PET-OMat-S (machine-learned potential) run on FeCo2 (P-3m1) finished: atomic volume = 11.2 Å³ per atom
r2SCAN run on AuAlO2 (R-3m) (remark: doubtful) finished: orientationally averaged effective hole mass (harmonic average) = 0.470 mₑ
PBEsol run on perovskite SrTaNO2 (I4/mcm), +4.5% isotropic strain within the (100) plane finished: atomic volume = 13.6 Å³ per atom
LAK run on CuGe2HfO5 (P3m1) finished: N(E) within ~0.2 eV of EF = 0.184 states/eV per atom, maximum local spin moment = 0.058 μB
r2SCAN run on AgSn (P6_3/mmc) finished: N(E) within ~0.2 eV of EF = 0.358 states/eV per atom
PBE run on Mo2SSe3, ultrathin sheet, uniaxially strained in-plane by +2%, normal to a shortest lattice vector finished: E(ε) − E(0) = 4.015 meV per atom, 2D uniaxial stress σ (positive in tension) = 2.010 N/m
r2SCAN run on Zr2WMoN4 (Cm), -0.5% isotropic strain within the (001) plane finished: cell length a = 12.64 Å, b lattice parameter = 2.976 Å, c = 5.123 Å, ρ = 9.714 g/cc, average nearest-neighbour interatomic distance = 2.200 Å, smallest first-neighbour distance of zirconium = 2.237 Å
PBE run on Hf2Cr3B6 (Cmmm) finished: maximum local spin moment = 0.000 μB